Computed values

[HSE06] 4H-SiC, sulfur-beryllium pair (S_C–Be_Si), in its lowest form at each charge (remark: not checked against measurements): Fermi level above EV at which the stable charge state changes between +1 and 0, for a hydrostatic volume change of -1.5% = 0.081 eV, Fermi level above EV at which the stable charge state changes between +1 and 0, for a hydrostatic volume change of +1.5% = 0.107 eV, Fermi level above EV at which the stable charge state changes between +1 and 0, with -2% biaxial strain in the (001) plane = 0.055 eV, Fermi level above EV at which the stable charge state changes between +1 and 0, with +2% biaxial strain in the (001) plane = 0.013 eV, CTL (+1/0) from the valence band edge at -1% strain, [100] uniaxial loading, most favourable orientation = 0.051 eV, CTL (+1/0) from the valence band edge at +1% strain, [100] uniaxial loading, most favourable orientation = 0.077 eV
[harmonic transition-state theory on RPBE//rev-vdW-DF2] reaction MoO2(acac)2* → MoO2(CH3C(O)CC(CH3)O)(acac)* + H* on Mo(110) precovered with 14.3 Zn per nm², 1.75 nm² cell, acac: acetylacetonate (remark: may be too fast, as any rise to the separated fragments isn't counted): log10 of the reactive sticking coefficient at 300 °C = -26.5
[HSE06 on r2SCAN geometries] amorphous In-Ga oxide (In:Ga = 2:1), O atom (bonded to 1 In and 2 Ga; 3.14 Å from the defect) at an O vacancy (charge 0; the missing O was bonded to 2 In and 2 Ga; nearest metals In at 1.7 Å, Ga at 1.7 Å, In at 2.1 Å, Ga at 2.9 Å and Ga at 3.6 Å) (remark: such values missed their lab check; a learned potential made the glass; includes a lasting rearrangement of the glass; the sign means little, as η is near 1): ¹⁷O quadrupolar coupling constant C_Q = 4.80 MHz
[r2SCAN+rVV10//rev-vdW-DF2] N2H4* on Ru(0001) bearing 1.3 pre-adsorbed 1,3-cyclohexadiene (chd) molecules per nm², 1.59 nm² cell, chd: 1,3-cyclohexadiene (remark: the same calculation in rev-vdW-DF2 missed its lab check on clean surfaces; the search may have missed a lower arrangement of the layer; the clean surface's cell may differ in width): adsorption energy relative to that on the clean surface (positive = destabilized) = 0.40 eV
[HSE06] C-for-Si substitution in the near-interface region of the SiO2/4H-SiC(11-20) stack, 0.6 Å into the amorphous SiO2 from interface 2, at a site bonded to 1 C + 3 O (remark: one site in one model; involves a charge that breaks a bond of the interface's own; this method missed its lab check; includes rebonding): vertical (-1 → 0) level relative to the valence band maximum of 4H-SiC = 0.41 eV, Franck-Condon shift in the final state of the -1 → 0 charge transition = 2.06 eV, configuration coordinate displacement ΔQ for the 0/-1 transition = 8.9 amu^½ Å
[r2SCAN ΔSCF on r2SCAN+rVV10 geometries] bare rutile TiO2(110), C atom (in C3H9Si; bonded to 3 H and Si; C-Si 1.86 Å; one of 2 alike) of reacted SiMe3Cl (split into C3H9Si (on O) and Cl (on Ti)), coverage 0.87 per nm² (remark: not checked against measurements; other products may be lower): ΔEB(C 1s) relative to C bound to one Si and 3 H in gaseous (CH3)3SiCl = -1.02 eV, initial-state component of the C 1s core-level shift (CLS) with respect to C bonded to 3 H and Si in the free SiMe3Cl molecule = 0.16 eV, screening part of the carbon 1s chemical shift, ref. C bound to 3 H and Si in gaseous TMCS = -1.18 eV
[rev-vdW-DF2] the reaction Hf(CH3)Cp2* → Hf(CH3)(Cp)* + (Cp)* on Hf/N-terminated HfN(100) (remark: this method puts whole depositions too far uphill): reaction energy at infinite separation of the adsorbed species = -0.70 eV
[binary-encounter-Bethe (BEB) theory on G0W0 levels//ωB97X-D3(BJ)] gaseous TaF5(AsH3), name: (arsine)pentafluorotantalum (remark: not checked against measurements): electron-impact ionisation rate coefficient for Maxwellian electrons at kT = 2 eV = 7.5e-17 m³/s, electron-impact ionisation rate coefficient for Maxwellian electrons at kT = 3 eV = 1e-15 m³/s, electron-impact ionisation rate coefficient for Maxwellian electrons at kT = 5 eV = 9.9e-15 m³/s, electron-impact ionisation rate coefficient for Maxwellian electrons at kT = 10 eV = 6.9e-14 m³/s
[r2SCAN+rVV10] interstitial H near the interface of amorphous Al2O3 on monolayer MoS2, 0.1 Å into the monolayer MoS2 from interface 2, bonded to 1 O at charge +1, bonded to 1 Al at charge -1 (remark: one site in one model; shallow levels aren't counted; includes a wider rearrangement of the stack; its depth differs with its charge): q (stable for all EF in the 1L-MoS2 gap) = 1 e
[HSE06] cubic perovskite TiSrO3, iridium at the strontium position (Ir_Sr) (remark: spin-orbit coupling matters here, and is left out; less sure for a partly filled d or f shell; an unsure finite-size correction; the host's gap is unsure): (+5/+4) charge transition level above the VBM = 0.42 eV, (+5/+4) charge transition level below the CBM = 2.91 eV
[rev-vdW-DF2] the reaction Mo(PF3)6(g) + 4 Si2Cl6(g) → MoSi2(s) + 6 SiCl4(g) + 6 PF3(g) (remark: this method missed its lab check, putting depositions too far uphill): electronic energy change of the reaction, ΔE = 1.29 eV, thermodynamic driving force as ΔG of reaction at 200 °C, each gas at 1 bar = -4.18 eV, thermodynamic driving force as ΔG of reaction at 300 °C, each gas at 1 bar = -5.20 eV, thermodynamic driving force as ΔG of reaction at 400 °C, each gas at 1 bar = -6.19 eV
[r2SCAN on r2SCAN+rVV10 geometries] bare β-Si3N4 (0001) surface, F atom (in C5HF6O2; bonded to C; one of 6 alike) of reacted hexafluoroacetylacetone (enol) (split into C5HF6O2 (on N and Si) and H (on N)), coverage 0.67 per nm² (remark: the surface is metastable, as it has a lower form; other products may be lower): Bader atomic charge q(F) in the electronic ground state = -0.66 e, Q_Bader of F (final state, incl. core-hole charge) = 0.07 e, Bader electrons gained by the adsorbate upon core-hole creation (overestimates the charge transfer) = 0.20, CLS_max − CLS_min for F 1s over like atoms (initial state) = 0.27 eV
[HSE06] N on Si's site near the interface of pseudomorphic Si0.75Ge0.25 on Si(001), 3.7 Å into the Si from interface 1, at a site bonded to 4 Si (remark: one site in one model; this method missed its lab check): isotropic part of the 29Si hyperfine tensor at the atom with the largest spin, charge state 0 = -244.7 MHz
[rev-vdW-DF2] bare InP(110), band of the In-Cl stretch of Cl bonded to In (one mode per cell) at the reacting site after the step HfCl4 → HfCl3* + Cl*, 1.5 nm² cell (remark: not checked against measurements; the product may have lower forms): absolute IR intensity A per cell (E-field perpendicular to the surface) = 3.9 km/mol
[RPBE//rev-vdW-DF2] formation of Ir(CH2CHCH2)2* and CH2CHCH2* from Ir(CH2CHCH2)3* on iridium (111) precovered with NH at an areal density of 5.6 × 10¹⁴ cm⁻², 1.61 nm² cell (remark: the layer has a lower arrangement that the search missed; the search may have missed a lower arrangement of the layer; no saddle, and the path may rise further; the reactant is unbound in this method, so this means little): peak energy of the proposed reaction pathway with respect to the adsorbed reactant = 1.35 eV
[PBEsol on HSE06 geometries] zircon-type ZrSiO4, hydrogen-fluorine pair (H_i–F_O), charge -1, spin 1/2, about C1 symmetry, nucleus: Si with 1 H at 1.46 Å, 3 O at 1.65 to 1.68 Å and 1 F at 1.96 Å, 3.63 Å from the atom with the most spin: local spin population from Voronoi analysis = 0.012 electrons
[RPBE ΔSCF on r2SCAN+rVV10 geometries] clean Co(0001), Cl atom (bonded to 3 Co of the surface) of the adsorbed product of the step TiCl4 → TiCl3* + Cl*, coverage 1.19 per nm² (remark: its lab check passed, but had no case like this; the product may have lower forms): EB(Cl 2p3/2) (EF = 0, calibrated to one experimental line) = 198.66 eV
[r2SCAN+rVV10] Bi2Te3 [R-3m], (0001) surface, tetradymite structure, 21.0 Å slab, relaxed in the 1×1 cell, cut between atomic planes 2.97 Å apart, with Te outermost on both sides (remark: on a k-mesh that may miss the band edges): calculated slab band gap including surface states = 0.84 eV
[DD-r2SCAN] Si, platinum-carbon pair (Pt_Si–C_Si), in its lowest form at each charge: (0/-1) charge transition level above the VBM = 0.91 eV, rate of change with pressure of ET − EV for the (0/-1) level = 2 meV/GPa, d[EC − ε(0/-1)]/dP = -19 meV/GPa
[HSE06] Al2MgO4 spinel, tungsten interstitial (W_i) (remark: a lower state may be missing; this method missed its lab check on levels): ZPL position for electron capture by a center of charge +4 = 4.47 eV, reorganization energy for electron capture by the q = +4 defect = 1.13 eV, average phonon energy for electron capture in charge state +4 = 92 meV, lower bound on the HR factor for electron capture at charge +4 = 12.3, classical electron capture barrier for charge state +4 = 2.47 eV, PL band maximum ħω_max for radiative capture of a CBM electron in charge state +4 = 3.34 eV
[r2SCAN] clean amorphous InGaZnO4 surface, recoil ejection of O from the surface, kick along the outward normal to the O atom, which has 2 O-Ga bonds to the surface and lies 0.38 Å below the highest atom, 1.16 nm² cell at 0 K (remark: not checked against measurements; a learned potential made the glass): unrelaxed binding energy of O (cost of removal as a neutral atom, all atoms fixed) = 6.23 eV
[LAK on r2SCAN geometries] In-Ga-Zn oxide (amorphous, 4:1:1 metal atomic ratio), In atom (bonded to 5 O; 3.31 Å from the defect) at an O vacancy with one H 2.6 Å away (charge -1; as H on metal; the missing O was bonded to 3 In and 1 Zn; the metals nearest to the vacant site are Ga at 1.7 Å, In at 1.7 Å, In at 2.5 Å, In at 2.9 Å and Zn at 3.2 Å) (remark: such values missed their lab check, which had only other elements; a learned potential made the glass; metals trap two of the electrons, and in HSE06 such forms are almost never as stable as charge +1; the sign means little, as η is near 1): nuclear quadrupole interaction constant C_Q(¹¹⁵In) = -67 MHz
[r2SCAN] amorphous gallium zinc oxide with an atomic Ga:Zn ratio of 1:2, Ga atom (bonded to 4 O; 3.47 Å from the defect) at an O vacancy with one H 4.0 Å away (charge -1; as H on metal; the missing O was bonded to 1 Ga and 2 Zn; the metals nearest to the vacant site are Zn at 1.4 Å, Zn at 1.7 Å, Ga at 2.1 Å, Ga at 3.1 Å and Zn at 3.2 Å) (remark: such values missed their lab check; a learned potential made the glass; metals trap two of the electrons, and in HSE06 such forms are almost never as stable as charge +1): ⁷¹Ga C_Q = 15.9 MHz, electric field gradient asymmetry parameter = 0.81
[binary-encounter-Bethe (BEB) theory on G0W0 levels//ωB97X-D3(BJ)] gaseous OsH2, name: osmium dihydride (remark: not checked against measurements): maximum total electron-impact ionization cross section = 8.87 Å², electron kinetic energy at the ionisation cross-section peak (E_peak) = 62 eV
[PBEsol] clean Si0.75Ge0.25(001)-2×1, band of the Si-H stretch of SiH bonded to three Si (one mode per cell) at the reacting site after the step AsH3(g) → AsH2* + H* (at the two atoms of one dimer (bare Si and bare Si)), 2.4 nm² cell (remark: not checked against measurements; the product may have lower forms; rough, from few k-points): sum of the two in-plane components of the infrared intensity per cell = 19 km/mol
[DD-r2SCAN] zinc-blende GaP [F-43m], vacancy of Ga, net spin 1 μB at charge -2 and 0 μB at charge -3 (remark: such values missed their lab check): vertical emission energy for radiative electron capture at charge state -2 = 0.87 eV, vertical optical transition energy for electron ionization at q = -3 = 1.38 eV, Eem for hole capture at q = -3 (vertical, if radiative) = 0.98 eV, vertical optical ionization energy, hole to the valence band, initial charge state -2 = 1.49 eV
[r2SCAN+rVV10] antiparallel GaSe-type InS/ZrSe2 heterobilayer (InS on top) in AbC/AccA stacking, sites lettered from the bottom, anions in capitals, strained to a common lattice (remark: not checked against measurements): VB edge position at Γ relative to E_vac on the upper side = -6.100 eV, wavefunction weight on layer 1 from the bottom at the valence band edge Ev = 100 %, wavefunction weight on layer 2 from the bottom at the valence band edge Ev = 0.00 %, M-valley conduction band edge Ec relative to the vacuum level on the upper side = -5.170 eV, layer 1 character of the conduction-band minimum (bottom layer = 1) = 99 %, layer 2 character of the conduction-band minimum (bottom layer = 1) = 1 %
[r2SCAN+rVV10] α-quartz SiO2(10-10) with 7.6 vicinal silanols per nm², etch step (*O)3SiF + HF(g) → (*O)2SiF2 + *OH (HF breaking the Si-O back bond, with a neighbouring group of the surface as the proton's relay), 1.31 nm² cell (remark: not checked against measurements): binding energy of the reactant to the surface (negative if bound) = -0.75 eV, ΔE (separated reactants → product) = -0.46 eV
[rev-vdW-DF2] SiFI adsorbed on Si-terminated HfSi(210) (axes b < c < a) (remark: this method missed its lab check): formation energy referenced to gas-phase HF, SiH4, HI and H2 = -3.03 eV
[r2SCAN] CaF2 [Fm-3m], vacancy of F next to a vacancy of F, in its lowest form at each charge (remark: the supercell may bias an open shell's anisotropy; not checked against measurements): lowest (most negative or least positive) strain derivative of the formation energy among defect orientations, (001) biaxial tension, charge state -1, Fermi level at the valence band maximum = -78 meV/%, max. slope of formation energy vs. (001) biaxial tensile strain across orientational variants of the defect, q = -1, EF = VBM = -67 meV/%, minimum ∂E_form/∂ε over orientations, uniaxial tension along [110] with lateral relaxation, charge state -1, Fermi level at Ev = -32 meV/%, maximum strain derivative of the defect formation energy over orientations, uniaxial tension along [110], charge state -1, Fermi level at the VBM = -9 meV/%
[HSE06 ΔSCF] amorphous InGaZnO4 capped with amorphous SiO2, Zn atom (bonded to 4 O at 1.95 to 2.19 Å and 1 Cl at 2.38 Å; bonded to the added Cl; 2.2 Å into the amorphous InGaZnO4 from the interface) at an O vacancy with added Cl (charge +1; 3.3 Å into the amorphous InGaZnO4 from the interface) in a stack (remark: atoms' shifts narrowly missed their lab check; one small model of the interface; includes a wider rearrangement of the stack): XPS binding-energy shift of Zn 2p from the same atom's defect-free value = 0.79 eV
[PBEsol] cubic Sc2O3, indium–vacancy pair moving on the scandium sublattice, path: the lowest for long-range travel, charge -3 (remark: a rival form or path lies close; not checked against measurements): lowest eigenvalue of the saddle-point elastic dipole tensor relative to the orientation-averaged ground state (positive for lattice expansion) = -7.8 eV, intermediate principal component of the activation elastic dipole, saddle point minus orientation-averaged ground state (positive if it expands the crystal) = 1.8 eV, highest principal value of the activation elastic dipole tensor (saddle point minus orientation-averaged ground state, positive for expansion) = 5.4 eV